[DFT-PBEsol] molybdenum (Im-3m), He interstitial at a ⟨100⟩ edge dislocation, ⟨100⟩(011) slip system, dislocation line along ⟨011⟩, one defect every 8.9 Å along the dislocation: He nearest-neighbour distance in bulk = 1.89 angstrom, Lowdin charge of He, bulk = 0.23 e